{"compound": "SrRuZn", "space_group": "P-6m2, hexagonal", "method": "r2SCAN meta-GGA", "room-temperature resistivity [μΩ cm]": 23.9}
{"compound": "Ge4S7O", "space_group": "P1", "method": "r2SCAN meta-GGA", "low-frequency dielectric constant": 8.6}
{"compound": "V3Zn", "space_group": "Cmmm", "method": "DFT (PBEsol)", "Poisson's ratio (Hill)": 0.348, "polycrystalline P-wave velocity [km/s]": 6.021, "S-wave velocity of the polycrystalline material [km/s]": 2.909, "Debye temperature derived from elastic moduli [K]": 413.5}
{"compound": "Mg2Cd4S3Se3", "space_group": "P3m1, trigonal", "system": "-1% (0001) biaxial strain", "method": "r2SCAN meta-GGA", "min. optical phonon freq. at Γ (imag. as negative) [cm^-1]": 23.69, "average high-frequency dielectric constant": 5.174, "direction-averaged n(0)": 2.275}
{"compound": "Ti3Pd2Zn", "space_group": "P4mm", "method": "r2SCAN meta-GGA", "crystal density [g/cm3]": 7.534, "average nearest-neighbor distance ⟨d_NN⟩ [Å]": 2.683, "cell length a [Å]": 3.086, "length of lattice vector c [Å]": 9.766, "average distance from the Ti site to its first coordination shell [Å]": 2.906}
{"compound": "AlB3N3P", "space_group": "R3m, rhombohedral", "method": "MACE-MPA-0 (machine-learned potential)", "C44 [GPa]": 94.36, "Poisson's ratio (Hill)": 0.299, "polycrystalline P-wave velocity [km/s]": 10.84, "S-wave velocity of the polycrystalline material [km/s]": 5.803, "Debye temperature derived from elastic moduli [K]": 945.6}
{"compound": "antiperovskite Co3ZnC", "method": "DFT-LDA", "formation energy from the elements [eV/atom]": -0.09}
{"compound": "BaCo2O6", "space_group": "P-31m, trigonal", "method": "PET-OMat-S (machine-learned potential)", "arithmetic mean of the Voigt and Reuss shear moduli [GPa]": 29.21, "E_VRH [GPa]": 78.82, "C11 [GPa]": 150.6, "C12 [GPa]": 77.70, "C13 [GPa]": 57.46, "C33 [GPa]": 112.1}